Calculated properties

Calculations on a dilute Nb solute in Sc6In2O in Fm-3m with r2SCAN meta-GGA (remark: it replaces In) yield a heat of solution at saturation of 0.47 eV, a change of volume of 1.1 Å³ per solute atom and a solute moment of -0.4 μB. Calculations on Sn in dilute solid solution in hexagonal dinickel phosphide with r2SCAN meta-GGA (remark: it replaces P) yield a heat of solution at saturation of 1.02 eV and a change of volume of 10.2 Å³ per solute atom. With r2SCAN meta-GGA, we obtain for a dilute Cr solute in Pt2Sn3 in P63/mmc (remark: it replaces Sn) a heat of solution at saturation of 0.57 eV, a change of volume of -6.3 Å³ per solute atom and a solute moment of 3.7 μB. Calculations on a dilute Zr solute in Gd2BiO2 in I4/mmm with r2SCAN meta-GGA (remark: it replaces Gd) yield a heat of solution at saturation of -0.08 eV and a change of volume of -9.1 Å³ per solute atom. With r2SCAN meta-GGA, we obtain for Sr in dilute solid solution in WMo in Fd3̄m, cubic (remark: it replaces Mo) a heat of solution at saturation of 5.50 eV, a change of volume of 8.4 Å³ per solute atom and a strongest binding with a neighbouring vacancy of 1.30 eV. Calculations on Zr in dilute solid solution in tantalum monoarsenide in I4₁md, tetragonal with r2SCAN meta-GGA (remark: it replaces Ta) yield a heat of solution at saturation of 0.40 eV and a change of volume of 5.3 Å³ per solute atom. With r2SCAN meta-GGA, we obtain for Si in dilute solid solution in MoRu₃ in P6̄m2, hexagonal (remark: it replaces Mo) a heat of solution at saturation of 0.31 eV and a change of volume of -3.0 Å³ per solute atom. Calculations on a dilute O substitutional on C (OC) in Mn₂₃C₆ in Fm3̄m, cubic with r2SCAN meta-GGA yield a heat of solution at saturation of 2.60 eV, a change of volume of 10.4 Å³ per solute atom and a solute moment of 0.2 μB.